{"formula": "tetragonal CuNb2Ti3", "sg": "P4/mmm", "xc": "LDA (VWN)", "mean density of states in a window of roughly ±0.2 eV centred on EF [states/eV per atom]": 1.446}
{"formula": "tetragonal Mg4Ag3RbSb4", "sg": "I4mm", "xc": "PET-OMAD-S (machine-learned potential)", "enthalpy of formation [eV per atom]": -0.15}
{"formula": "rhombohedral Al4CoRu2", "sg": "R-3m", "xc": "DFT (PBEsol)", "B0 [GPa]": 167}
{"formula": "tetragonal SnHgCuAgS4", "sg": "I-4", "case": "+1.5% biaxial strain in the (100) plane", "xc": "DFT (PBEsol)", "softest optical mode frequency at q = 0 (negative if unstable) [cm-1]": 34.26}